Calculated properties

Ta₂W₂S₇Te in No. 156, neutral Te-on-S antisite (site 3 of 7), 36-atom cell, from the pure elements
functional: optB88-vdW
remark: doubtful: it includes the strain energy of another functional's geometry
E_form: 1.67 eV

ScAuSi in P-6m2, neutral Au-on-Sc antisite (site 2 of 2), 24-atom cell, from the pure elements
functional: PBEsol
E_form: 2.95 eV